DFT results

Task: estimate the HSE06 ΔSCF on r2SCAN+rVV10 geometries result for a surface Ga atom (bonded to 4 O; 1.7 Å below the adsorbate-free surface's top heavy atom; one of 2 alike) beside the adsorbed product of the step O-H* + O-Mg(C5H5)* → (O)2Mg* + CpH (earlier: MgCp2 binds at O-H and loses Cp as CpH) on amorphous InGaZnO4 with 6.9 OH per nm² (coverage 0.86 per nm²) (remark: its lab check passed, but had no case like this; one small patch, and a learned potential made the glass; the surface is metastable, as it has a lower form; its calibration, in a metal, may not carry over; the product may have lower forms).
Answer: Ga 2p3/2 binding energy (referenced to the vacuum level of the adsorbate-free surface, calibrated to one measured line) 1121.69 eV